Calculated properties

- Ga2GePo in I-42d, No. 122: r²SCAN+rVV10 Ga 4s electron count per atom (filled states) 1.2, normalized first moment of the occupied Ga 4s projected density of states about E_F -6.63 eV, Ga 4p electron count per atom (filled states) 1.9, normalized first moment of the occupied Ga 4p projected density of states about E_F -3.84 eV, Ge 4s electron count per atom (filled states) 1.2, normalized first moment of the occupied Ge 4s projected density of states about E_F -8.89 eV
- SbO2H5F6 in P-1, No. 2: r²SCAN+rVV10 Sb 5s electron count per atom (filled states) 0.6, centroid of the occupied Sb 5s PDOS (E_VBM = 0) -7.42 eV, Sb 5p electron count per atom (filled states) 0.8, centroid of the occupied Sb 5p PDOS (E_VBM = 0) -4.11 eV, O 2p electron count per atom (filled states) 5.0, centroid of the occupied O 2p PDOS (E_VBM = 0) -3.16 eV
- SrSnV2O8 in C2/c: r2SCAN O 2p electron count per atom (filled states) 4.9, centroid of the occupied O 2p PDOS (E_VBM = 0) -1.81 eV
- Ba2SnSe3F2 in Pnma: r²SCAN+rVV10 Ba 5p electron count per atom (filled states) 6.0, centroid of the occupied Ba 5p PDOS (E_VBM = 0) -11.47 eV, Sn 5s electron count per atom (filled states) 1.2, centroid of the occupied Sn 5s PDOS (E_VBM = 0) -7.64 eV, Sn 5p electron count per atom (filled states) 1.7, centroid of the occupied Sn 5p PDOS (E_VBM = 0) -3.00 eV
- L12-ordered Pt3Co: r2SCAN Co 3d electron count per atom (filled states) 7.5, normalized first moment of the occupied Co 3d projected density of states about E_F -2.79 eV, Pt 5d electron count per atom (filled states) 9.0
- ordered Sr0.8Ca0.2Te in I4/mmm, No. 139: r²SCAN+rVV10 Te 5s electron count per atom (filled states) 1.8, centroid of the occupied Te 5s PDOS (E_VBM = 0) -9.79 eV, Te 5p electron count per atom (filled states) 5.4, centroid of the occupied Te 5p PDOS (E_VBM = 0) -1.37 eV
- PbRbCsF6 in P312, No. 149: r2SCAN Cs 5p electron count per atom (filled states) 6.0, centroid of the occupied Cs 5p PDOS (E_VBM = 0) -3.90 eV, Rb 4p electron count per atom (filled states) 6.0, centroid of the occupied Rb 4p PDOS (E_VBM = 0) -6.35 eV, Pb 6s electron count per atom (filled states) 0.8, centroid of the occupied Pb 6s PDOS (E_VBM = 0) -5.36 eV
- C2H5ClZn in Pbca, No. 61: r²SCAN+rVV10 Cl 3p electron count per atom (filled states) 5.7, centroid of the occupied Cl 3p PDOS (E_VBM = 0) -3.44 eV
- Ba2GaSi3 in Fmmm: r2SCAN Si 3p electron count per atom (filled states) 3.3, normalized first moment of the occupied Si 3p projected density of states about E_F -3.53 eV
- Pd2NiTe4 in C2/m, No. 12: r2SCAN Ni 3d electron count per atom (filled states) 8.9, normalized first moment of the occupied Ni 3d projected density of states about E_F -1.97 eV, Pd 4d electron count per atom (filled states) 9.2, normalized first moment of the occupied Pd 4d projected density of states about E_F -3.56 eV, Te 5s electron count per atom (filled states) 1.9, normalized first moment of the occupied Te 5s projected density of states about E_F -11.92 eV
- farringtonite Mg3(PO4)2 in P21/c: r2SCAN P 3p electron count per atom (filled states) 1.0, centroid of the occupied P 3p PDOS (E_VBM = 0) -4.70 eV, O 2p electron count per atom (filled states) 5.2, centroid of the occupied O 2p PDOS (E_VBM = 0) -2.43 eV
- V4GeSiN2 in P-6m2: r2SCAN V 3d electron count per atom (filled states) 3.8, normalized first moment of the occupied V 3d projected density of states about E_F -2.75 eV, Ge 4s electron count per atom (filled states) 1.5, normalized first moment of the occupied Ge 4s projected density of states about E_F -9.22 eV, Ge 4p electron count per atom (filled states) 2.8, normalized first moment of the occupied Ge 4p projected density of states about E_F -3.98 eV
- Bi2BaB4O10 in P2_1/c, No. 14: r2SCAN B 2p electron count per atom (filled states) 1.0, centroid of the occupied B 2p PDOS (E_VBM = 0) -5.36 eV, O 2p electron count per atom (filled states) 5.0, centroid of the occupied O 2p PDOS (E_VBM = 0) -3.03 eV
- AuAc2P2O in C2/m, No. 12: r2SCAN Ac 6d electron count per atom (filled states) 1.6, centroid of the occupied Ac 6d PDOS (E_VBM = 0) -3.80 eV, Ac 5f electron count per atom (filled states) 0.5, centroid of the occupied Ac 5f PDOS (E_VBM = 0) -3.56 eV, Au 5d electron count per atom (filled states) 9.5, centroid of the occupied Au 5d PDOS (E_VBM = 0) -5.38 eV
- RbPb2PuBr8 in P2/m: r²SCAN+U Pu 5f electron count per atom (filled states) 5.2, centroid of the occupied Pu 5f PDOS (E_VBM = 0) -0.67 eV, Br 4p electron count per atom (filled states) 5.4, centroid of the occupied Br 4p PDOS (E_VBM = 0) -1.86 eV
- CuPt3Ba2Si4 in P-4m2, No. 115: r2SCAN Si 3p electron count per atom (filled states) 3.1, normalized first moment of the occupied Si 3p projected density of states about E_F -3.25 eV
- VCs3Br7 in P4/mbm, No. 127: r²SCAN+U+rVV10 Cs 5p electron count per atom (filled states) 6.0, centroid of the occupied Cs 5p PDOS (E_VBM = 0) -6.73 eV, V 3d electron count per atom (filled states) 3.4, centroid of the occupied V 3d PDOS (E_VBM = 0) -2.50 eV, Br 4p electron count per atom (filled states) 5.5, centroid of the occupied Br 4p PDOS (E_VBM = 0) -1.45 eV
- Au5Ba8 in C2/m, No. 12: r2SCAN Ba 5p electron count per atom (filled states) 6.0, normalized first moment of the occupied Ba 5p projected density of states about E_F -14.55 eV, Au 5d electron count per atom (filled states) 9.9, normalized first moment of the occupied Au 5d projected density of states about E_F -4.84 eV
- AlNi2Sc2 in Immm, No. 71: r2SCAN Sc 3d electron count per atom (filled states) 1.9, normalized first moment of the occupied Sc 3d projected density of states about E_F -2.09 eV, Ni 3d electron count per atom (filled states) 8.9, normalized first moment of the occupied Ni 3d projected density of states about E_F -2.26 eV, Al 3p electron count per atom (filled states) 2.7, normalized first moment of the occupied Al 3p projected density of states about E_F -2.79 eV
- LaPtIn in Pnma: r2SCAN La 5d electron count per atom (filled states) 2.1, normalized first moment of the occupied La 5d projected density of states about E_F -2.67 eV, La 4f electron count per atom (filled states) 0.2, normalized first moment of the occupied La 4f projected density of states about E_F -2.08 eV, Pt 5d electron count per atom (filled states) 8.9, normalized first moment of the occupied Pt 5d projected density of states about E_F -3.46 eV
- Mn2Rb3S4 in C2/c, No. 15: r²SCAN+rVV10 Rb 4p electron count per atom (filled states) 6.0, normalized first moment of the occupied Rb 4p projected density of states about E_F -10.85 eV, Mn 3d electron count per atom (filled states) 5.3, normalized first moment of the occupied Mn 3d projected density of states about E_F -2.67 eV, S 3p electron count per atom (filled states) 5.1, normalized first moment of the occupied S 3p projected density of states about E_F -2.31 eV
- Fe5Yb3O12 in Ia-3d, No. 230: r²SCAN+U Yb 5d electron count per atom (filled states) 1.1, centroid of the occupied Yb 5d PDOS (E_VBM = 0) -3.73 eV, Yb 4f electron count per atom (filled states) 13.1, centroid of the occupied Yb 4f PDOS (E_VBM = 0) -1.72 eV, Fe 3d electron count per atom (filled states) 5.7, centroid of the occupied Fe 3d PDOS (E_VBM = 0) -5.51 eV
- Al2BeSiN4 in I-42m, No. 121: r2SCAN Al 3p electron count per atom (filled states) 0.8, centroid of the occupied Al 3p PDOS (E_VBM = 0) -2.96 eV, Si 3p electron count per atom (filled states) 1.1, centroid of the occupied Si 3p PDOS (E_VBM = 0) -3.74 eV, N 2p electron count per atom (filled states) 4.5, centroid of the occupied N 2p PDOS (E_VBM = 0) -2.40 eV
- TiCoLi4O6 in C2, No. 5: r²SCAN+U Co 3d electron count per atom (filled states) 6.9, centroid of the occupied Co 3d PDOS (E_VBM = 0) -3.40 eV, Ti 3d electron count per atom (filled states) 1.9, centroid of the occupied Ti 3d PDOS (E_VBM = 0) -3.16 eV, O 2p electron count per atom (filled states) 5.1, centroid of the occupied O 2p PDOS (E_VBM = 0) -2.30 eV
- GaAu3Ca2Ge4 in P-4m2, No. 115: r2SCAN Au 5d electron count per atom (filled states) 9.6, normalized first moment of the occupied Au 5d projected density of states about E_F -5.41 eV, Ga 4s electron count per atom (filled states) 1.2, normalized first moment of the occupied Ga 4s projected density of states about E_F -6.92 eV, Ga 4p electron count per atom (filled states) 2.2, normalized first moment of the occupied Ga 4p projected density of states about E_F -4.71 eV
- VLaO3 in Imma, No. 74: r²SCAN+U La 5d electron count per atom (filled states) 1.1, centroid of the occupied La 5d PDOS (E_VBM = 0) -4.67 eV, La 4f electron count per atom (filled states) 0.2, centroid of the occupied La 4f PDOS (E_VBM = 0) -3.66 eV, V 3d electron count per atom (filled states) 3.1, centroid of the occupied V 3d PDOS (E_VBM = 0) -2.55 eV
- C21H16ClNO in P-1: r²SCAN+rVV10 C 2p electron count per atom (filled states) 2.8, centroid of the occupied C 2p PDOS (E_VBM = 0) -4.90 eV, H 1s electron count per atom (filled states) 0.7, centroid of the occupied H 1s PDOS (E_VBM = 0) -6.00 eV, O 2p electron count per atom (filled states) 4.6, centroid of the occupied O 2p PDOS (E_VBM = 0) -3.22 eV
- Mo2Nb6Ti in C2/m, No. 12: r2SCAN Ti 3d electron count per atom (filled states) 2.7, normalized first moment of the occupied Ti 3d projected density of states about E_F -1.32 eV, Nb 4d electron count per atom (filled states) 4.2, normalized first moment of the occupied Nb 4d projected density of states about E_F -1.81 eV, Mo 4d electron count per atom (filled states) 5.3, normalized first moment of the occupied Mo 4d projected density of states about E_F -1.84 eV
- C2H2F3NO in P2_12_12_1, No. 19: r²SCAN+rVV10 C 2p electron count per atom (filled states) 1.6, centroid of the occupied C 2p PDOS (E_VBM = 0) -6.73 eV, H 1s electron count per atom (filled states) 0.6, centroid of the occupied H 1s PDOS (E_VBM = 0) -6.32 eV, O 2p electron count per atom (filled states) 4.6, centroid of the occupied O 2p PDOS (E_VBM = 0) -2.59 eV
- GaCuNi2 in Fm-3m, No. 225: r2SCAN Ni 3d electron count per atom (filled states) 8.9, normalized first moment of the occupied Ni 3d projected density of states about E_F -1.93 eV, Cu 3d electron count per atom (filled states) 9.7, normalized first moment of the occupied Cu 3d projected density of states about E_F -3.14 eV, Ga 4s electron count per atom (filled states) 1.3, normalized first moment of the occupied Ga 4s projected density of states about E_F -7.68 eV
- SnAs4S7 in P21/m: r²SCAN+rVV10 S 3p electron count per atom (filled states) 4.4, centroid of the occupied S 3p PDOS (E_VBM = 0) -3.65 eV
- CuRh12Fe3 in P4/mmm, No. 123: r2SCAN Fe 3d electron count per atom (filled states) 6.4, normalized first moment of the occupied Fe 3d projected density of states about E_F -3.68 eV, Rh 4d electron count per atom (filled states) 8.3, normalized first moment of the occupied Rh 4d projected density of states about E_F -2.84 eV, Cu 3d electron count per atom (filled states) 9.7, normalized first moment of the occupied Cu 3d projected density of states about E_F -2.70 eV